Simulation summary

With PBEsol (partly with r²SCAN force constants) + T-matrix and Boltzmann transport, we obtain for the Mo_C defect in 4H-SiC (4H, 1×10²⁰ cm⁻³ of neutral Mo_C(h), relaxed off-center, Mo_i–V_C-like, RTA at 300 K) (remark: the same calculation in r2SCAN missed its lab check; from a small supercell, whose images affect the defect strongly) a phonon frequency (below which 50% of the heat is carried) of 2.1 THz and a phonon mean free path (below which 50% of the heat is carried) of 1600 nm.

Calculations on the Ar_Al defect in AlNi [Pm-3m] with r²SCAN yield a relaxation volume (216-site supercell) of 12.4 Å³, a distance from the defect atom to the nearest Ni atom of 2.65 Å and a Bader charge of the Ar defect atom of -0.20 e.

With transition-state theory on rev-vdW-DF2//r²SCAN+rVV10, we obtain for the reaction Hf(NMe2)4 → Hf(NMe2)3* + NMe2* (Hf(NMe2)4 = tetrakis(dimethylamido)hafnium) at a full inhibitor layer of ethanol (bound by EtOH + OH* → C2H5O* + H2O; 5.6 per nm²) on Cu2O(100) with a bridging OH density of 5.6 nm⁻², as a model of the native oxide on Cu (A = 1.43 nm², P = 10 Pa) (remark: not checked against measurements; a surface atom is drawn up, over an unknown barrier; from a constrained structure, not a true saddle; the final products' energy is unknown; with estimated vibrations) a log10 of the net rate per site in s⁻¹, ignoring competing reactions (150 °C) of -52.6, a log10 of the net rate per site in s⁻¹, ignoring competing reactions (250 °C) of -43.6 and a log10 of the net rate per site in s⁻¹, ignoring competing reactions (350 °C) of -37.4.

Calculations on the reactant complex of the gas-phase reaction Al(CH3CH(CH3)O)(CH3)2 + cyclo[OSiH2OSiH2] → Al(OSiH2OSiH2CH3)(CH3CH(CH3)O)(CH3) (singlet; second reactant: a molecular model of a siloxane ring of two Si; surface modeled: silica) with ωB97X-D3(BJ) yield an entropy at 298 K and 1 bar relative to the separated reactants of -181.2 J/(mol K) and a total Hirshfeld charge on the first reactant's atoms of -0.21 e.

With scalar-relativistic r²SCAN, we obtain for an isolated neutral Fe–Pd atom pair (energy: CM frame, scattering: classical, potential: repulsive part, state: lowest found) (remark: not checked against measurements) a momentum-transfer cross section (at 100 eV) of 3.85 Å², a momentum-transfer cross section (at 300 eV) of 2.44 Å², a momentum-transfer cross section (at 1000 eV) of 1.38 Å² and a momentum-transfer cross section (at 3000 eV) of 0.746 Å².

With PBEsol ΔSCF on r²SCAN geometries, we obtain for a Ta atom (bonded to 5 N at 2.17 to 2.50 Å and 1 O at 2.27 Å; in the electrode's outer plane) in a stack of m-HfO2(001) between two TaN(001) contacts (remark: atoms' shifts narrowly missed their lab check; one small model of the interface; the stack has a lower, rebuilt form) a difference of the Ta 4f binding energy from that of gaseous TaF5 (the solid's counted from the Fermi level, and the gas's from the vacuum level) of -11.35 eV, a core-level Ta 4f binding-energy shift (relative to the mean line inside the electrode) of 0.15 eV, an initial-state part of the Ta 4f shift (relative to the mean line inside the electrode) of 0.19 eV and a final-state (screening) part of the Ta 4f shift (relative to the mean line inside the electrode) of -0.04 eV.

Calculations on an isolated neutral Kr–Ag atom pair (lowest electronic state found, interaction energy divided by the bare nuclear Coulomb repulsion) with scalar-relativistic r²SCAN (remark: not checked against measurements) yield a screening function (0.3 Å apart) of 0.125, a screening function (0.35 Å apart) of 0.0991, a screening function (0.4 Å apart) of 0.0804, a screening function (0.45 Å apart) of 0.0637, a screening function (0.5 Å apart) of 0.0509 and a screening function (0.6 Å apart) of 0.0342.

With r²SCAN, we obtain for an O atom (bonded to 3 In and 1 Zn; 2.96 Å from the defect) at interstitial H (charge -1; as H on metal; nearest metals In at 1.9 Å, In at 2.0 Å, In at 2.7 Å, In at 2.9 Å and In at 3.4 Å) in a-InZnO (In:Zn = 5:1) (remark: such values missed their lab check; a learned potential made the glass; usually not the lowest form at this charge; includes a lasting rearrangement of the glass) a quadrupole coupling C_Q of ¹⁷O of -2.22 MHz and a field-gradient asymmetry η of 0.66.

Calculations on the reaction NiCp2(g) + 4 SiH2I2(g) → NiSi2(s) + 2 CpH(g) + 2 SiI4(g) + 3 H2(g) with ωB97M(2) with measured sublimation enthalpies and rev-vdW-DF2's formation energy of the solid (remark: the same calculation in ωB97M-V missed its lab check) yield a reaction enthalpy at 298 K of -1.20 eV.

With r²SCAN, we obtain for the Σ37 (743)[-111] symmetric tilt grain boundary in CsCl-type RuAl (remark: not checked against measurements; may depend on the cell's size) a grain boundary energy of 1.372 J/m² and an excess volume per area of 0.19 Å.

Calculations on V-doped 2H-MoSe2 (P63/mmc) with 3.12% of Mo sites substituted (5.0×10²⁰ cm⁻³) (bulk layered material, ordered neutral dopants, lattice constants fixed at pristine r2SCAN+rVV10 values, SOC neglected) with LAK on r²SCAN+rVV10 geometries (remark: not checked against measurements; the sampled k-points may miss some valleys) yield a Fermi level below the valence band edge (undoped host with as many holes in jellium) of 0.243 eV.

With B3LYP-D4/C-PCM, we obtain for the aqueous cleavage of the Si-N bond of Si(OSi(OH)3)(OH)2-NHSiH3 (a cluster model of nitride with silica on it) by acid hydrolysis with H3O⁺ (3 further explicit waters, etchant at 1 mol/L, associative path) (remark: this method missed its lab check; ωB97M-V's Si-N barriers are far below those from measured etch rates) a Gibbs energy rise at 25 °C (between the two points that set ωB97M-V's barrier) of 39.9 kJ/mol.

With scalar-relativistic r²SCAN, we obtain for an isolated pair of neutral Sc and Mo atoms (lowest electronic state found, the interaction energy over the bare nuclei's repulsion) (remark: not checked against measurements) a screening function (1.2 Å apart) of 0.00394, a screening function (1.3 Å apart) of 0.00253, a screening function (1.4 Å apart) of 0.00153, a screening function (1.5 Å apart) of 0.000850, a screening function (1.6 Å apart) of 0.000416 and a screening function (1.8 Å apart) of -6.6e-05.

Calculations on RuO4 adsorbed on Ru(10-15) with rev-vdW-DF2 yield a shortest bond from adsorbate Ru to surface Ru of 2.58 Å, a shortest bond from adsorbate O to surface Ru of 1.85 Å and a longest Ru-O bond length within the adsorbate of 2.09 Å.

Calculations on one Ir adatom on unsupported graphene with one missing C atom, under 4% biaxial tension (transition-state structure for through-plane migration across the sheet) with r²SCAN+rVV10 yield a distance from the sheet's mid-plane of 0.00 Å, a Bader charge of Ir of 0.42 e, a Hirshfeld moment of Ir of 0.00 μB, a net spin moment of 0 μB, a shortest Ir-C distance of 1.80 Å and a deformation energy of the sheet of 0.70 eV.

Calculations on InCu4Mg [F-43m] with GGA-PBEsol (remark: not checked against measurements) yield a squared Drude plasma energy of 45.6 eV².

Calculations on the elementary step SiH2I* → SiH2* + I* over the silicon-terminated (021) facet of C49-phase TiSi2 (axis convention a < c < b) with RPBE//rev-vdW-DF2 yield an activation barrier from the adsorbed reactant of 0.65 eV.

Calculations on the etch step CCl4(g) → CCl3 (on 4 Cu) + Cl (on 4 Cu), where the CCl3 is held only through its Cl, with no bond from its C to the surface (CCl4 breaking its C-Cl bond) on Cu (100) surface, no adsorbates (lateral cell area of 1.01 nm²) with r²SCAN+rVV10 (remark: not checked against measurements; a far lower form of the product probably exists) yield a reaction energy (from the separated reactants to the product) of -2.17 eV.

With PBEsol on HSE06 geometries, we obtain for the As_Si-N_i complex in Si (charge +1, spin 1/2, about C1 symmetry, nucleus: Si with 4 Si at 2.33 to 2.36 Å, 3.72 Å from the atom with the most spin, the higher in isotropic coupling's size of 2 such) (remark: this charge is never the stable one; the isotropic part lacks core polarization) an isotropic ²⁹Si hyperfine coupling a of -17.4 MHz and an axial ²⁹Si hyperfine coupling b (A∥ = a + 2b) of -3.22 MHz.

Calculations on an isolated neutral Sc–Sb atom pair (lowest-lying state found, measured from the free-atom dissociation limit) with scalar-relativistic MP2 (remark: not checked against measurements) yield an interaction energy (1.2 Å apart) of 77.92 eV, an interaction energy (1.3 Å apart) of 52.48 eV, an interaction energy (1.4 Å apart) of 34.98 eV, an interaction energy (1.5 Å apart) of 23.40 eV, an interaction energy (1.6 Å apart) of 15.28 eV and an interaction energy (1.8 Å apart) of 6.228 eV.

Calculations on an O atom (bonded to 4 Al at 1.76 to 2.28 Å; 6.3 Å into the amorphous Al2O3 from the interface) in a stack of Al2O3 film on a cation-terminated (001) In0.5Ga0.5As substrate with HSE06 ΔSCF (remark: atoms' shifts narrowly missed their lab check; one small model of the interface; the alloy is an ordered stand-in) yield a core-level O 1s binding-energy shift (relative to the mean line inside the amorphous Al2O3) of -0.40 eV.

With optB88-vdW//r²SCAN+rVV10, we obtain for the reaction O-H* + IMe → O* and (IMe·H)* (IMe = 1,3-dimethylimidazol-2-ylidene) on methyl-terminated amorphous SiO2 with residual OH (2.8 Si-CH3 and 1.4 OH per nm²), a model of SiOCH (lateral cell area: 1.45 nm²) (remark: not checked against measurements; one patch of a glass that a learned potential made; the slab may have a lower form) a reaction energy (from the separated reactants to the adsorbed products) of -1.64 eV.

Calculations on SiHCl3 adsorbed on a silicon-terminated CoSi2(111) slab precovered with 9.0 chlorine atoms per nm² (simulation cell of 1.12 nm² in the surface plane) with rev-vdW-DF2 (remark: this method missed its lab check on clean surfaces; the surface itself rearranges; may include a further rebuilding of the surface) yield an adsorption energy (negative if bound) of -0.29 eV and a change in adsorption energy from the clean surface (positive if weaker) of 0.10 eV.

With ωB97X-D3(BJ), we obtain for gaseous HfCpF2 (name: (cyclopentadienyl)difluorohafnium) a zero-point energy of 2.402 eV.

Calculations on a double S vacancy on adjacent sites of one atomic plane in an isolated puckered GeS monolayer with r²SCAN+rVV10 (remark: the same atoms are lower as another defect; not checked against measurements) yield a formation energy when neutral (from α-S) of 3.92 eV, a formation energy when neutral (Ge-rich) of 3.27 eV and a formation energy when neutral (S-rich) of 3.92 eV.

With ωB97M-V//ωB97X-D3(BJ), we obtain for gaseous CF3C(O)CF2 (remark: not checked against measurements) an adiabatic electron affinity of 2.34 eV.

With transition-state theory on ωB97M-V//PBE0-D3(BJ) with Lindemann falloff, we obtain for the gas-phase reaction Al(C2H5)2I → AlH(C2H5)I + C2H4 (remark: this method missed its lab check on main-group rates) a log10 of the rate constant in s⁻¹ (300 °C, in 100 Pa of N2) of 0.1.

With r²SCAN, we obtain for the Si_Al-V_Al complex in theta-Al2O3 [C2/m] (lowest-energy state along the hop path) (remark: a rival form or path lies close; not checked against measurements) a relaxation volume (charge -2, Fermi level at the valence band top) of -2.7 Å³ and a relaxation volume (charge -2, Fermi level at the conduction band bottom) of -17.0 Å³.

Calculations on the reaction Ir(EtCp)* → Ir* + (EtCp)* on Ir(111) with rev-vdW-DF2 (remark: this method puts whole depositions too far uphill) yield a reaction energy (each species adsorbed separately) of 0.68 eV.

Calculations on the aqueous cleavage of the Ge-O bond of Ge(OH)3-OGe(OH)3 (a cluster model of GeO2) by water (3 further explicit waters, in pure water, associative path) with LC-ωPBE-D3(BJ)/SMD//B3LYP-D4 (remark: this method missed its lab check; the change with temperature is unreliable) yield a log10 of the Eyring rate per bond in s⁻¹ (80 °C, in pure water) of 3.4 and a log10 of the Eyring rate per bond in s⁻¹ (160 °C, in pure water) of 3.2.

With r²SCAN+rVV10, we obtain for SiH2Cl2 adsorbate on a bare α-MoO3(010) slab (undissociated, 0.77 molecules/nm²) (remark: not checked against measurements; at best metastable, as a reacted form is lower in r2SCAN+rVV10) an adsorption energy (negative if bound) of -0.31 eV.

With LAK on r²SCAN geometries, we obtain for SnO2 (P42/mnm) with W on 4.17% of the Sn sites (1.1×10²¹ cm⁻³) (periodic array of neutral dopants, at the undoped r2SCAN lattice, no spin-orbit coupling) (remark: not checked against measurements; dopant states pin the Fermi level, so the carrier count is an estimate) a Fermi level above the conduction band edge (undoped host with as many electrons in rigid bands) of 0.908 eV and a density of states at the Fermi level (undoped host with as many electrons in rigid bands) of 1.3e+21 per eV per cm³.